Calculated properties

formula, space group, functional, remark, ΔE_mix vs. F-43m AlAs and F-43m AlP [meV per atom]
Al2AsP, "P-4m2, no. 115", PBEsol, doubtful: it includes the strain energy of another functional's geometry, 6.468